DFT results

PET-OMat-S (machine-learned potential) gives NiZr4N5 [No. 87] a C44 of 101.7 GPa, a ν (Hill average) of 0.314, a longitudinal sound speed in the polycrystalline material of 7.098 km/s, a speed of sound (shear waves, polycrystal) of 3.693 km/s and a θ_D from the mean sound velocity of 540.3 K. PET-OMat-S (machine-learned potential) predicts that Zr3TaPt4Pd8 [No. 139] has a C44 of 93.70 GPa, a ν (Hill average) of 0.313, a longitudinal sound speed in the polycrystalline material of 4.718 km/s, a speed of sound (shear waves, polycrystal) of 2.461 km/s and a θ_D from the mean sound velocity of 323.9 K. SevenNet-l3i5 (machine-learned potential) predicts that Y2CuPtGa4Al8 [No. 139] has a C44 of 17.23 GPa, a ν (Hill average) of 0.397, a longitudinal sound speed in the polycrystalline material of 4.799 km/s, a speed of sound (shear waves, polycrystal) of 1.984 km/s and a θ_D from the mean sound velocity of 253.8 K. DFT-PBEsol gives RhPt5Al4 [P4/mmm] a C44 of 87.69 GPa, a ν (Hill average) of 0.378, a longitudinal sound speed in the polycrystalline material of 4.618 km/s, a speed of sound (shear waves, polycrystal) of 2.044 km/s and a θ_D from the mean sound velocity of 283.3 K.